First-principles data

Compound	System	Functional	Remark	Core-level Ru 3d5/2 binding energy (from the Fermi level, calibrated to one measured line) [eV]	Core-level Ru 3d5/2 binding-energy shift (relative to the substrate's own line) [eV]
Ru(0001) with 1 ML of H in fcc sites	surface Ru atom (bonded to 9 Ru, and to F of the adsorbate; level with the adsorbate-free surface's top heavy atom) beside reacted ClF3 (split into ClF2 (on Ru) and F (on Ru)), adsorbate coverage of 0.99 per nm²	PBEsol ΔSCF on r2SCAN+rVV10 geometries	its lab check passed, but had no case like this; other products may be lower	280.15	0.15